DFT results

At the r2SCAN+rVV10 level, monoclinic C13H14N2O4S2 [P21, No. 4] shows a mean Bader basin volume (C) of 10.8 Å³, a mean Bader basin volume (H) of 5.5 Å³, a mean Bader basin volume (O) of 18.1 Å³, a mean Bader basin volume (N) of 16.4 Å³ and a mean Bader basin volume (S) of 5.6 Å³. At the r2SCAN level, hexagonal Sc2SbSe [P-6m2, No. 187] shows a mean Bader basin volume (Sc) of 12.1 Å³, a mean Bader basin volume (Sb) of 37.5 Å³ and a mean Bader basin volume (Se) of 32.0 Å³. At the r2SCAN+rVV10 level, K4LaAc3Te8 [R-3m] shows a mean Bader basin volume (K) of 22.8 Å³, a mean Bader basin volume (La) of 24.2 Å³, a mean Bader basin volume (Ac) of 27.6 Å³ and a mean Bader basin volume (Te) of 55.5 Å³. According to r2SCAN, Pd4Cu2Zn3 [P-3m1] has a mean Bader basin volume (Pd) of 16.2 Å³, a mean Bader basin volume (Cu) of 11.4 Å³ and a mean Bader basin volume (Zn) of 11.5 Å³. According to r2SCAN+rVV10, orthorhombic Tl3PS4 [Pnma, No. 62] has a mean Bader basin volume (Tl) of 29.9 Å³, a mean Bader basin volume (P) of 10.0 Å³ and a mean Bader basin volume (S) of 28.0 Å³. At the r2SCAN level, hexagonal NbIr3 [P63/mmc, No. 194] shows a mean Bader basin volume (Nb) of 11.1 Å³ and a mean Bader basin volume (Ir) of 16.1 Å³. According to r2SCAN+rVV10, rhombohedral KPuS2 [R-3m, No. 166] has a mean Bader basin volume (K) of 21.0 Å³, a mean Bader basin volume (Pu) of 20.8 Å³ and a mean Bader basin volume (S) of 32.7 Å³. At the r2SCAN+rVV10 level, monoclinic C16H12Cl4N2O2 [C2/c, No. 15] shows a mean Bader basin volume (C) of 9.2 Å³, a mean Bader basin volume (H) of 5.6 Å³, a mean Bader basin volume (O) of 16.0 Å³, a mean Bader basin volume (N) of 12.3 Å³ and a mean Bader basin volume (Cl) of 29.3 Å³. At the r2SCAN+rVV10 level, rhombohedral Sb2TeSe2 [R3m, No. 160] shows a mean Bader basin volume (Sb) of 23.5 Å³, a mean Bader basin volume (Te) of 37.7 Å³ and a mean Bader basin volume (Se) of 30.2 Å³. According to r2SCAN+rVV10, Rb7O2Cl3 [I4/mmm] has a mean Bader basin volume (Rb) of 29.1 Å³, a mean Bader basin volume (O) of 19.2 Å³ and a mean Bader basin volume (Cl) of 42.8 Å³. At the r2SCAN+rVV10 level, monoclinic Ag4Br3Cl2 [C2/c, No. 15] shows a mean Bader basin volume (Ag) of 18.6 Å³, a mean Bader basin volume (Br) of 28.7 Å³ and a mean Bader basin volume (Cl) of 26.8 Å³. At the r2SCAN level, cubic AgNi4Se8 [F-43m, No. 216] shows a mean Bader basin volume (Ag) of 21.8 Å³, a mean Bader basin volume (Ni) of 10.6 Å³ and a mean Bader basin volume (Se) of 24.9 Å³. According to r2SCAN, orthorhombic GdCrB4 [Pbam, No. 55] has a mean Bader basin volume (Gd) of 14.2 Å³, a mean Bader basin volume (Cr) of 9.5 Å³ and a mean Bader basin volume (B) of 9.1 Å³. At the r2SCAN+U level, tetragonal LiMgVF6 [P42nm, No. 102] shows a mean Bader basin volume (Li) of 3.0 Å³, a mean Bader basin volume (Mg) of 4.5 Å³, a mean Bader basin volume (V) of 7.8 Å³ and a mean Bader basin volume (F) of 13.6 Å³. According to r2SCAN, NiSnS [Pca21] has a mean Bader basin volume (Ni) of 12.5 Å³, a mean Bader basin volume (Sn) of 19.5 Å³ and a mean Bader basin volume (S) of 19.0 Å³. According to r2SCAN, Ba2AuZn6Al [C2/m] has a mean Bader basin volume (Ba) of 29.3 Å³, a mean Bader basin volume (Au) of 28.1 Å³, a mean Bader basin volume (Zn) of 20.9 Å³ and a mean Bader basin volume (Al) of 17.7 Å³. At the r2SCAN+U+rVV10 level, V3OF11 [P1] shows a mean Bader basin volume (V) of 6.5 Å³, a mean Bader basin volume (O) of 13.4 Å³ and a mean Bader basin volume (F) of 13.5 Å³. According to r2SCAN+rVV10, Ba2AuZn [R3m] has a mean Bader basin volume (Ba) of 47.7 Å³, a mean Bader basin volume (Au) of 35.0 Å³ and a mean Bader basin volume (Zn) of 24.9 Å³. According to r2SCAN+U, Ni3Se4O10Cl2 [C2/m] has a mean Bader basin volume (Ni) of 9.4 Å³, a mean Bader basin volume (Se) of 15.6 Å³, a mean Bader basin volume (Cl) of 24.9 Å³ and a mean Bader basin volume (O) of 13.8 Å³. At the r2SCAN level, cubic CeV2Al20 [Fd-3m, No. 227] shows a mean Bader basin volume (Ce) of 20.5 Å³, a mean Bader basin volume (V) of 15.0 Å³ and a mean Bader basin volume (Al) of 16.2 Å³. According to r2SCAN+rVV10, K3InBr6 [P21/c] has a mean Bader basin volume (K) of 21.9 Å³, a mean Bader basin volume (In) of 15.1 Å³ and a mean Bader basin volume (Br) of 42.0 Å³. According to r2SCAN+rVV10, monoclinic LiBiBr4 [C2/m, No. 12] has a mean Bader basin volume (Li) of 4.0 Å³, a mean Bader basin volume (Bi) of 21.7 Å³ and a mean Bader basin volume (Br) of 38.2 Å³. According to r2SCAN, hexagonal Sc3ZnAl3Si2 [P-62m, No. 189] has a mean Bader basin volume (Sc) of 11.6 Å³, a mean Bader basin volume (Zn) of 23.9 Å³, a mean Bader basin volume (Al) of 12.3 Å³ and a mean Bader basin volume (Si) of 29.3 Å³. At the r2SCAN level, La2FeCoSi2 [P-4m2] shows a mean Bader basin volume (La) of 25.9 Å³, a mean Bader basin volume (Fe) of 13.5 Å³, a mean Bader basin volume (Co) of 13.7 Å³ and a mean Bader basin volume (Si) of 21.1 Å³.